Simulation summary

HgCdSeTe [Pmm2]; GGA-PBEsol; density ρ: 6.856 g/cm^3; average nearest-neighbor distance: 2.702 Å; unit cell dimension a: 4.473 Å; lattice parameter b: 4.475 Å; c: 6.287 Å; mean Cd-site bond distance (CN = 4): 2.728 Å
Sn3SSe4Te [P3m1, No. 156]; PBE+D3(BJ); density ρ: 5.934 g/cm^3; average nearest-neighbor distance: 2.733 Å; unit cell dimension a: 3.842 Å; c: 18.21 Å; mean Sn-site bond distance (CN = 6): 2.749 Å
MnCr2O4 [F-43m, No. 216], -2% biaxial strain parallel to (001); GGA-PBEsol; density ρ: 5.153 g/cm^3; average nearest-neighbor distance: 1.974 Å; smallest first-neighbour distance of oxygen: 1.970 Å; maximum first-shell bond length around oxygen: 1.993 Å; lattice strain perpendicular to the (001) planes: 2.402 % [lab value: unstrained MnCr2O4 (cubic, Fd-3m): density 4.97 g/cm³ (293 K)]
Si3P4 [P63, No. 173]; GGA-PBE; density ρ: 2.276 g/cm^3; average nearest-neighbor distance: 2.253 Å; unit cell dimension a: 9.788 Å; c: 3.660 Å; minimum Si–neighbor distance d_min: 2.247 Å
Ca3ZrSn2O9 [Cmmm, No. 65]; GGA-PBE; density ρ: 4.774 g/cm^3; average nearest-neighbor distance: 2.149 Å; unit cell dimension a: 5.771 Å; lattice parameter b: 17.45 Å; c: 4.097 Å; mean Ca-site bond distance (CN = 12): 2.900 Å
Sr2HfTiO6 [Fm-3m, No. 225], +0.8% biaxial strain parallel to (001); GGA-PBE; density ρ: 6.160 g/cm^3; average nearest-neighbor distance: 2.164 Å; smallest first-neighbour distance of oxygen: 1.958 Å; maximum first-shell bond length around oxygen: 2.090 Å; lattice strain perpendicular to the (001) planes: -0.428 %
CaPbSn2O6 [Amm2]; GGA-PBE; density ρ: 6.922 g/cm^3; average nearest-neighbor distance: 2.106 Å; unit cell dimension a: 8.176 Å; lattice parameter b: 5.788 Å; c: 5.888 Å; mean Ca-site bond distance (CN = 12): 2.889 Å
La2FeGaO6 [P4/mmm, No. 123]; GGA-PBEsol; density ρ: 7.369 g/cm^3; average nearest-neighbor distance: 2.064 Å; unit cell dimension a: 3.819 Å; c: 7.715 Å; mean Ga-site bond distance (CN = 6): 1.925 Å
Ga3NAs2 [P3m1, No. 156]; GGA-PBE; density ρ: 5.258 g/cm^3; average nearest-neighbor distance: 2.232 Å; unit cell dimension a: 3.808 Å; c: 9.382 Å; mean N-site bond distance (CN = 4): 2.184 Å
Ga2Al2AsN3 [Fmm2, No. 42]; GGA-PBEsol; density ρ: 4.861 g/cm^3; average nearest-neighbor distance: 1.988 Å; unit cell dimension a: 6.749 Å; lattice parameter b: 6.843 Å; c: 9.182 Å; mean N-site bond distance (CN = 4): 1.978 Å
GaGe2InTe5 [P3m1, No. 156]; rev-vdW-DF2; density ρ: 6.331 g/cm^3; average nearest-neighbor distance: 2.886 Å; unit cell dimension a: 4.194 Å; c: 16.66 Å; mean Ga-site bond distance (CN = 6): 2.950 Å
Li2O [Pn-3m, No. 224]; LDA; density ρ: 1.462 g/cm^3; average nearest-neighbor distance: 1.766 Å; unit cell dimension a: 4.079 Å; mean Li-site bond distance (CN = 2): 1.766 Å [lab value: Li2O (fluorite, Fm-3m): density 2.01 g/cm³ (X-ray)]